Q: What does HISS give for a substitutional fluorine impurity (F_O) in amorphous In-Ga-Zn-O of composition In:Ga:Zn = 1:1:2 (at an O site originally bonded to Ga at 1.84 Å, Ga at 1.88 Å, Zn at 1.97 Å) (remark: a learned potential made the glass; not checked against measurements; one site in one model; includes a lasting rearrangement of the glass)?
A: The reaction energy of filling the O vacancy (negative if favourable) (from ½F2, charge 0 when empty and +1 when filled, Fermi level at the conduction band minimum) is -4.80 eV and the reaction energy of filling the O vacancy (negative if favourable) (from ½F2, charge +2 when empty and +1 when filled, Fermi level at the conduction band minimum) is -4.59 eV.

Q: What does r2SCAN-D4//ωB97X-D3(BJ) give for gaseous ZrI (name: zirconium monoiodide) (remark: a ground state's spin is unsure)?
A: The vertical ionization energy is 6.58 eV.

Task: estimate the HSE06 on r2SCAN geometries result for an O atom (bonded to 4 In; 3.25 Å from the defect) at an O vacancy holding one H (charge +1; as H on metal; the missing O was bonded to 2 In, 1 Ga and 1 Zn; nearest metals In at 2.1 Å, Zn at 2.2 Å, In at 2.2 Å, Ga at 2.4 Å and In at 3.6 Å) in In-Ga-Zn oxide (amorphous, 10:1:1 metal atomic ratio) (remark: such values missed their lab check; a learned potential made the glass).
Answer: quadrupole coupling C_Q of ¹⁷O -3.17 MHz

Q: What does ωB97M-V//ωB97X-D3(BJ) give for the gas-phase dissociation Hf(NMe2)(OH)2⁺ → Hf(OH)2 + NMe2⁺ (remark: not checked against measurements; a ground state's spin is unsure; the ion is taken intact, though it has a lower isomer)?
A: The dissociation energy at 0 K is 6.53 eV.

Task: estimate the r2SCAN ΔSCF on r2SCAN+rVV10 geometries result for a surface Ru atom (bonded to 2 H and 9 Ru; level with the adsorbate-free surface's top heavy atom; one of 2 alike) beside reacted trisilylamine (split into H6NSi3 (on Ru) and 3 × H (on Ru)) on clean Ru(0001) (coverage 0.99 per nm²) (remark: its lab check passed, but had no case like this; other products may be lower).
Answer: core-level Ru 3d5/2 binding energy (from the Fermi level, calibrated to one measured line) 279.72 eV, core-level Ru 3d5/2 binding-energy shift (relative to the substrate's own line) -0.28 eV, initial-state part of the Ru 3d5/2 shift (relative to the substrate's own line) -0.20 eV and final-state (screening) part of the Ru 3d5/2 shift (relative to the substrate's own line) -0.08 eV

Task: estimate the transition-state theory on rev-vdW-DF2//r2SCAN+rVV10 result for the reaction O-H* + HfI4 → O-HfI3* + HI at a full inhibitor layer of acetic acid (bound by AcOH + OH* → C2H3O2* + H2O; 3.4 per nm²) on amorphous SiO2 with 4.1×10¹⁴ OH/cm² (1.45 nm² cell, gas at 10 Pa) (remark: not checked against measurements; a higher saddle may lie on the way; an unconfirmed saddle; one patch of a glass that a learned potential made; the slab has a lower form; with estimated vibrations).
Answer: Arrhenius activation energy of the reaction from the adsorbed state (250 °C) 0.85 eV, log10 of the rate constant of the reaction from the adsorbed state in s⁻¹ (250 °C) 4.9, log10 of the reverse rate constant in s⁻¹ (250 °C) 8.5 and log10 of the reaction probability per collision (250 °C) -1.6

Task: estimate the DFT-HSE06 result for interstitial B in As2Se3 (C2/m) (remark: a charge may not be stable; a lower state may be missing; this method missed its lab check).
Answer: transition level above valence band (+3/+1) 0.27 eV, transition level below conduction band (+3/+1) 0.76 eV, transition level above valence band (+1/-3) 0.77 eV and transition level below conduction band (+1/-3) 0.25 eV

Q: What does TASK on r2SCAN+rVV10 geometries give for a wurtzite-phase Al0.75Y0.25N (0001) layer between two grounded Ta-terminated TaN (111) contacts (8 cation planes thick, ordered alloy with zigzag chains of the rarer cation, rock-salt TaN strained to fit the film, abrupt single-domain model) (remark: not checked against measurements; the electrode is strained by up to 7.8%; an electrode reconstructed)?
A: The out-of-plane electric field in the film (negative if it opposes the polarization) is 2.2 MV/cm.